Relaxed structures from a DFT study of an O vacancy near the interface of amorphous Al2O3 on ZnO(11-20)

They can include metastable forms and reference structures, such as a clean host or a free molecule. Learned potentials proposed many of the starting structures, and made any amorphous part.

A periodic cell (Al100O277Zn128), relaxed in HSE06:
505
Lattice="11.2082 10.4233 0 -11.2082 10.4233 0 0 0 24.4161" pbc="T T T"
Zn -3.677 13.127 0.244
Zn 7.528 13.134 0.247
O -7.274 7.167 0.5
O 3.947 7.169 0.493
O -1.547 1.746 0.575
Zn 3.834 5.165 0.602
O -3.66 10.048 0.578
O 7.546 10.04 0.58
Zn -1.666 10.211 0.581
Zn 9.542 10.211 0.573
O -1.556 12.174 0.574
Zn 3.829 15.586 0.603
O -3.656 4.609 0.72
O 1.863 4.637 0.738
O -3.654 15.032 0.698
O 1.852 15.061 0.732
Zn 1.854 2.631 0.775
O -1.738 7.29 0.823
Zn -3.582 7.924 0.803
Zn 1.995 7.925 0.763
Zn 7.615 7.93 0.788
O -9.215 9.821 0.808
O 2.001 9.822 0.814
O -7.432 12.51 0.827
O 3.776 12.516 0.831
Zn 1.852 13.053 0.771
O -1.749 17.716 0.797
Zn 1.983 18.347 0.754
Zn -1.898 5.254 0.91
Zn -7.471 10.501 0.912
Zn 3.746 10.504 0.907
Zn -1.9 15.683 0.906
Zn -6.385 7.817 2.249
Zn 4.826 7.817 2.248
O -4.494 12.512 2.195
O 6.713 12.511 2.202
Zn -0.868 12.956 2.25
Zn -0.866 2.532 2.251
O 4.726 4.658 2.278
Zn -4.574 5.21 2.264
O -4.529 7.213 2.349
O 6.681 7.211 2.338
O -6.344 9.808 2.326
O -0.83 9.787 2.334
O 4.865 9.808 2.327
O 10.374 9.783 2.328
Zn -10.182 10.413 2.348
Zn -4.488 10.557 2.292
Zn 6.721 10.558 2.292
O 4.721 15.082 2.28
Zn -4.569 15.63 2.25
O 1.036 1.982 2.381
O -0.806 4.534 2.358
O 1.122 7.193 2.422
Zn -0.734 7.829 2.418
Zn 1.032 10.415 2.351
O 1.035 12.408 2.378
Zn -6.337 13.111 2.383
Zn 4.872 13.112 2.387
O -0.811 14.96 2.353
O 1.113 17.616 2.415
Zn -0.745 18.248 2.4
Zn 1.031 5.238 2.459
Zn 1.028 15.661 2.456
O -1.732 1.973 3.928
O -3.624 4.605 3.926
O -7.303 7.219 3.901
O 3.911 7.218 3.902
O -3.6 9.804 3.894
O 7.607 9.803 3.895
O -7.306 12.404 3.943
O -1.733 12.399 3.927
O 3.901 12.404 3.946
Zn -3.597 13.053 3.856
Zn 7.612 13.053 3.86
O -3.626 15.029 3.919
Zn 2.021 2.583 3.98
O 2.019 4.567 3.999
Zn -1.748 5.179 3.991
Zn 3.872 5.238 3.952
O -1.719 7.165 3.991
Zn -3.588 7.816 3.963
Zn 2.044 7.846 4.019
Zn 7.618 7.815 3.957
O -9.187 9.818 3.98
O 2.024 9.819 3.984
Zn -7.309 10.415 3.954
Zn -1.731 10.418 3.96
Zn 3.902 10.415 3.955
Zn 9.476 10.415 3.955
Zn 2.021 13.006 3.98
O 2.014 14.99 3.996
Zn -1.751 15.602 3.988
Zn 3.868 15.662 3.952
O -1.72 17.587 3.981
Zn 2.037 18.268 4.012
Zn -0.779 2.573 5.549
Zn -4.498 10.409 5.544
Zn 6.711 10.409 5.546
O -4.495 12.393 5.516
O 6.713 12.392 5.519
Zn -0.78 12.997 5.55
O 1.096 1.962 5.605
O -0.778 4.555 5.588
O 4.815 4.58 5.558
Zn -4.519 5.2 5.557
Zn 1.089 5.186 5.627
O -4.506 7.182 5.592
O 1.106 7.169 5.621
O 6.705 7.181 5.589
Zn -6.373 7.804 5.551
Zn -0.771 7.789 5.599
Zn 4.839 7.803 5.553
O -6.369 9.782 5.556
O -0.784 9.773 5.577
O 4.84 9.781 5.558
O 10.423 9.773 5.574
Zn -10.125 10.405 5.6
Zn 1.085 10.406 5.603
O 1.095 12.387 5.605
Zn -6.365 13.019 5.564
Zn 4.844 13.019 5.565
O -0.781 14.979 5.585
O 4.814 15.003 5.556
Zn -4.518 15.623 5.553
Zn 1.085 15.609 5.625
O 1.102 17.592 5.617
Zn -0.775 18.212 5.592
Zn -3.549 12.983 7.142
Zn 7.659 12.981 7.145
O -1.679 1.931 7.191
Zn 2.046 2.57 7.223
O -3.566 4.541 7.153
O 2.036 4.55 7.233
Zn -1.693 5.155 7.231
Zn 3.902 5.179 7.201
O -1.692 7.14 7.217
O -7.294 7.161 7.18
O 3.918 7.161 7.183
Zn -3.559 7.778 7.212
Zn 2.045 7.78 7.243
Zn 7.649 7.778 7.213
O -9.174 9.762 7.203
O -3.56 9.756 7.154
O 2.036 9.761 7.206
O 7.647 9.756 7.157
Zn -7.304 10.392 7.174
Zn -1.691 10.371 7.231
Zn 3.907 10.391 7.177
Zn 9.517 10.371 7.229
O -7.288 12.375 7.179
O -1.679 12.355 7.191
O 3.919 12.374 7.18
Zn 2.046 12.992 7.225
O -3.568 14.965 7.152
O 2.033 14.973 7.23
Zn -1.695 15.579 7.23
Zn 3.898 15.603 7.196
O -1.692 17.563 7.213
Zn 2.041 18.204 7.239
Zn -0.733 2.521 8.813
O -0.75 4.503 8.839
O 4.843 4.544 8.821
Zn -4.493 5.156 8.768
Zn -0.736 7.748 8.822
Zn -6.348 7.772 8.799
Zn 4.864 7.771 8.804
O -6.35 9.748 8.769
O 4.86 9.747 8.772
Zn -10.103 10.377 8.831
Zn -4.472 10.353 8.798
Zn 1.107 10.376 8.833
Zn 6.737 10.352 8.804
O -4.454 12.338 8.78
O 6.754 12.338 8.784
Zn -0.732 12.945 8.814
Zn -6.318 12.985 8.782
Zn 4.889 12.982 8.784
O -0.754 14.927 8.839
O 4.841 14.966 8.812
Zn -4.492 15.582 8.771
Zn -0.739 18.173 8.821
O 1.151 1.938 8.868
Zn 1.118 5.134 8.88
O -4.478 7.137 8.855
O 1.135 7.122 8.876
O 6.735 7.138 8.858
O -0.754 9.728 8.851
O 10.453 9.729 8.85
O 1.151 12.36 8.87
Zn 1.113 15.558 8.876
O 1.133 17.545 8.873
O -3.544 4.489 10.334
O -3.544 14.913 10.339
O -1.617 1.834 10.445
O -7.251 7.12 10.426
O -1.649 7.069 10.426
O 3.963 7.119 10.431
O -9.162 9.717 10.407
O -3.515 9.683 10.371
O 2.048 9.715 10.409
O 7.693 9.685 10.379
Zn -7.307 10.377 10.37
Zn 3.905 10.374 10.374
O -1.617 12.256 10.445
O -7.217 12.364 10.404
O 3.991 12.361 10.406
Zn -3.478 12.931 10.373
Zn 7.727 12.929 10.38
Zn 3.914 15.562 10.442
O -1.648 17.495 10.427
Zn 2.119 2.541 10.491
O 2.049 4.535 10.506
Zn -1.666 5.074 10.498
Zn 3.922 5.138 10.459
Zn -3.513 7.716 10.469
Zn 2.094 7.749 10.471
Zn 7.695 7.718 10.477
Zn 2.118 12.96 10.497
O 2.042 14.955 10.501
Zn -1.668 15.501 10.499
Zn 2.089 18.175 10.469
Zn -1.637 10.259 10.555
Zn 9.571 10.259 10.556
O -6.286 9.73 11.921
O 4.927 9.73 11.926
Zn -0.572 2.371 12.02
Zn -4.407 5.079 12.014
O -4.41 12.261 12.039
Zn -0.573 12.793 12.022
Zn -4.403 15.51 12.019
O -0.674 4.349 12.083
Zn -0.74 7.612 12.082
Zn -6.331 7.738 12.065
Zn 4.878 7.739 12.074
Zn -4.398 10.225 12.075
Zn 6.817 10.222 12.092
O 6.802 12.26 12.051
Zn -6.317 12.925 12.076
Zn 4.892 12.917 12.08
O -0.686 14.77 12.086
O -6.308 14.946 12.124
O 4.892 14.941 12.098
Zn -0.746 18.036 12.091
O 1.313 1.793 12.153
Zn 1.169 5.092 12.241
O -4.471 7.066 12.241
O 6.736 7.07 12.247
O 1.224 7.16 12.24
O -0.688 9.595 12.214
Zn -10.009 10.242 12.153
Zn 1.201 10.238 12.153
O 1.309 12.211 12.158
Zn 1.157 15.515 12.23
O 1.223 17.58 12.239
O -0.684 20.02 12.212
O -3.188 4.131 13.131
O -1.976 6.51 13.21
O 8.081 9.249 13.203
O -3.137 9.256 13.193
O -8.54 9.41 13.215
O 2.671 9.411 13.219
O -3.2 14.558 13.152
O -1.983 16.929 13.206
O 2.482 4.174 13.419
O 3.751 6.787 13.406
O -7.469 12.032 13.381
O -1.907 11.964 13.419
O 3.736 12.027 13.382
O 9.312 11.961 13.424
Al -3.452 12.874 13.427
Al 7.769 12.875 13.434
O 2.459 14.595 13.417
O 3.754 17.205 13.404
Al -7.054 10.324 13.502
Al 4.161 10.321 13.506
Al -1.54 4.823 13.645
Al 4.011 5.042 13.641
Al 7.857 7.549 13.601
Al -3.348 7.556 13.585
Al 2.291 7.761 13.587
Al 4.001 15.45 13.611
Al 2.293 18.182 13.583
Al -1.545 15.248 13.652
Al 2.189 2.395 13.764
Al 2.184 12.806 13.782
Al -1.624 9.936 13.91
Al 9.6 9.935 13.914
O 0.223 5.553 14.347
O 0.216 15.977 14.346
O 0.586 2.876 14.371
O -5.664 9.994 14.443
O 5.554 9.998 14.446
O 0.568 13.294 14.37
O -0.101 0.27 14.605
O -0.122 10.684 14.611
Al -0.805 1.954 14.845
O -4.444 12.445 14.809
Al -0.82 12.366 14.844
O 6.807 12.429 14.827
O -1.252 18.763 14.843
O -1.285 8.34 14.85
O 4.925 14.637 14.857
O -6.259 14.673 14.903
O -1.678 3.716 15.076
O 1.35 8.128 15.086
O -1.689 14.136 15.087
O 1.372 18.545 15.094
Al -0.07 7.073 15.151
Al -0.054 17.494 15.165
Al 1.299 4.354 15.29
O -3.694 7.315 15.329
Al 1.307 14.781 15.267
O 7.547 7.3 15.353
Al -4.421 10.705 15.376
Al 6.806 10.695 15.381
O -2.657 10.423 15.516
O 8.567 10.38 15.529
O 2.761 5.563 15.694
Al -10.206 9.868 15.704
Al 0.985 9.861 15.705
O -8.775 10.814 15.711
O 2.406 10.819 15.702
O 2.764 15.977 15.689
O 2.53 3.003 15.793
O 2.524 13.414 15.768
Al -5.089 13.663 15.94
Al 6.157 13.64 15.956
Al 3.777 4.179 16.297
O -4.345 4.854 16.257
O -6.24 7.696 16.331
O 4.952 7.706 16.313
Al -2.243 7.783 16.282
Al 3.788 14.575 16.257
Al -2.219 18.258 16.291
Al -4.903 6.522 16.428
O -4.361 15.317 16.482
O -1.062 1.841 16.604
Al 6.389 6.643 16.623
O -0.906 6.652 16.64
O -1.048 12.254 16.613
O -0.904 17.081 16.649
Al -1.218 3.597 16.775
Al -1.162 14.013 16.76
O 0.376 4.388 16.866
Al -8.055 11.945 16.867
Al 3.162 11.933 16.852
O 4.649 13.111 16.936
O 0.399 14.822 16.853
Al 3.462 6.762 16.978
O -4.889 10.424 17.046
O -6.562 13.137 16.97
Al 3.444 17.163 16.978
O 6.347 10.502 17.058
Al -1.742 10.619 17.076
Al 9.476 10.635 17.09
O -0.112 9.74 17.208
O -0.086 20.188 17.198
O -3.971 13.001 17.302
O 7.259 13.173 17.365
O 4.505 5.382 17.532
O 4.538 15.791 17.477
Al -6.198 9.117 17.609
Al 5.042 9.124 17.619
O 1.742 6.827 17.723
O -2.503 8.79 17.674
O 8.822 8.821 17.734
O 1.737 17.235 17.715
O 3.932 10.489 17.817
Al -3.782 4.564 17.912
O -7.274 10.496 17.85
Al -3.751 14.619 17.948
Al 0.2 5.915 17.978
O -4.003 6.585 17.993
Al 0.2 16.34 17.981
O -2.014 4.432 18.139
O -2.016 14.773 18.135
Al 7.021 11.68 18.232
Al -4.206 11.55 18.25
O -7.351 7.908 18.403
O 3.885 7.917 18.417
O -9.066 12.022 18.441
O 2.162 12.034 18.438
O -2.526 11.134 18.621
O 8.68 11.192 18.613
Al 7.506 8.084 18.749
Al -0.163 19.449 18.835
O 2.766 4.13 18.895
Al -3.621 8.085 18.865
Al -0.095 9.035 18.855
O 2.781 14.582 18.901
Al 4.495 4.448 19.04
Al 4.507 14.916 19.039
Al 1.318 3.043 19.124
O -0.512 7.315 19.12
Al 2.369 7.661 19.144
O -5.067 9.105 19.135
O 6.138 9.189 19.148
Al 1.336 13.471 19.133
O -0.507 17.714 19.131
Al 2.333 18.086 19.137
Al -8.399 10.547 19.178
Al 2.846 10.562 19.173
O -4.942 14.515 19.248
O 6.265 14.617 19.236
O -9.612 9.245 19.292
O 1.639 9.253 19.3
O -0.345 2.395 19.367
O 0.388 4.755 19.399
O -0.327 12.791 19.403
O 0.376 15.154 19.376
Al -1.238 3.96 19.733
Al -1.227 14.351 19.743
O -4.921 11.85 19.933
O 6.289 11.933 19.925
Al -1.521 11.666 20.088
Al 9.678 11.698 20.08
O -0.816 9.939 20.195
O 10.367 9.955 20.19
O -2.558 2.797 20.312
O -2.578 13.182 20.281
O 8.082 7.676 20.398
O 2.185 6.643 20.481
O -3.058 7.73 20.489
Al -5.513 10.222 20.453
Al 5.725 10.298 20.452
Al 6.978 13.575 20.508
O 2.179 17.066 20.477
Al -1.406 6.97 20.631
O -7.311 10.286 20.644
O 3.918 10.331 20.646
Al -4.246 13.5 20.567
Al -1.458 17.38 20.619
Al 2.323 4.806 20.668
Al 2.35 15.235 20.684
O 4.195 4.711 20.779
O 4.204 15.157 20.788
O 1.751 3.047 20.893
O -1.731 5.245 20.893
O 1.773 13.479 20.898
O -1.743 15.638 20.877
O -0.202 18.044 21.747
O -4.323 4.386 21.804
O -0.175 7.64 21.761
O -4.58 9.631 21.83
O 6.649 9.661 21.82
O -4.341 14.78 21.809
Al -0.341 20.367 21.941
O -1.069 1.19 21.963
Al 7.084 7.781 22.048
Al -0.328 9.922 21.955
O -9.834 10.581 22.022
O 1.381 10.584 22.027
O -1.088 11.582 21.968
Al 5.28 5.07 22.098
O -5.754 6.837 22.138
O 5.447 6.828 22.121
Al 1.607 7.104 22.128
Al -4.112 7.776 22.107
Al 5.295 15.501 22.106
Al 1.585 17.529 22.119
Al 1.639 1.958 22.208
Al 1.65 12.382 22.208
Al -8.082 10.105 22.325
Al 3.142 10.114 22.319
O 1.835 5.287 22.361
O 1.83 15.714 22.365
Al -2.553 4.948 22.483
O -8.284 8.271 22.521
O 2.939 8.278 22.512
Al -2.551 15.363 22.477
O -7.911 11.987 22.709
O 3.303 11.993 22.718
O -2.724 17.223 22.709
O -2.734 6.789 22.775
O -2.411 3.321 23.111
O -2.417 13.723 23.081
Al -1.088 2.274 23.365
Al -6.638 7.919 23.392
Al 4.581 7.92 23.382
O -1.041 9.223 23.436
Al -1.093 12.683 23.36
O -1.052 19.657 23.416
O 0.676 2.738 23.506
Al -0.984 7.367 23.541
O 0.669 13.149 23.498
O -6.586 14.582 23.491
O 4.633 14.586 23.495
Al -0.997 17.801 23.512
O -0.895 5.338 23.581
O -6.699 9.803 23.557
O 4.52 9.805 23.555
Al -4.856 10.15 23.595
Al 6.364 10.152 23.586
O -5.088 11.988 23.61
O 6.125 11.989 23.627
O -0.912 15.749 23.568
Al -6.659 12.807 23.656
Al 4.558 12.812 23.663
Al 0.853 5.124 23.768
O -4.828 8.24 23.797
O 6.393 8.237 23.76
Al 0.839 15.555 23.766
O 0.881 7.008 23.899
O 0.859 17.434 23.893
